DFT results

Q: What does r²SCAN+rVV10 give for wurtzite-stannite copper zinc silicon sulfide (110) covered by cubic manganese(II) oxide (100)?
A: The work of separation (WoS) is 0.60 J m⁻², the shortest interfacial contact distance is 2.07 angstrom and the interface dipole is -0.80 eV.

Q: What does r²SCAN+rVV10 give for β-ZrMo₂O₈(001) covered by rhombohedral barium titanate (112̄0)?
A: The work of separation (WoS) is 1.14 J m⁻², the shortest interfacial contact distance is 2.00 angstrom and the interface dipole is -0.69 eV.

Task: estimate the r²SCAN result for HfRu on 4H-SiC(0001).
Answer: energy per unit interface area 2.10 J m⁻²

Task: estimate the r²SCAN+rVV10 result for hexagonal actinium bromide (101̄0) covered by cubic PdCu₃(111) (remark: this method failed a lab check: work of separation).
Answer: work of separation (WoS) 0.49 J m⁻²

Q: What does r²SCAN+rVV10 with HSE06 band edges give for a tetragonal barium ditelluride (112)/rhombohedral barium titanate (112̄0) heterostructure?
A: The VBO (film − the substrate) is 3.03 eV and the CBO (film − the substrate) is 0.44 eV.

Q: What does r²SCAN+rVV10 give for Fd-3m C(111) on Im-3m Mo(111) (remark: this method missed its lab check)?
A: The bulk-crystal DC dielectric constant of the film material in the thickness direction is 5.79 and the high-frequency relative permittivity ε∞ of the film's bulk crystal along the interface normal is 5.79.

Q: What does r²SCAN give for a titanium monosilicide contact to silicon(111), with segregated Y?
A: The energy per unit interface area is 0.77 J m⁻².

Task: estimate the r²SCAN+rVV10 result for hexagonal Pd₂Ge(112̄1) covered by orthorhombic Ag₃Sn(001).
Answer: work of separation (WoS) 1.96 J m⁻², shortest interfacial contact distance 2.72 angstrom and contact potential Vc -0.48 eV

Task: estimate the r²SCAN+rVV10 result for cubic calcium fluoride (110) covered by hexagonal Nb₂AlC(0001).
Answer: shortest interfacial contact distance 2.26 angstrom and interface dipole 2.64 eV

Task: estimate the dielectric-dependent PBE0 result for a-AlNbO₄/gallium nitride (remark: a learned potential made the glass).
Answer: calculated band gap of the dielectric 5.867 eV

Q: What does r²SCAN with HSE06 band edges give for GdB6 on Ge(001) (remark: this method failed its lab check; 4f levels left out)?
A: The n-type Schottky barrier height is 0.45 eV and the p-type Schottky barrier height is 0.20 eV.

Q: What does r²SCAN with HSE06 band edges give for RuZn3 on Si(110) (remark: this method failed its lab check)?
A: The n-type Schottky barrier height is 0.58 eV and the p-type Schottky barrier height is 0.54 eV.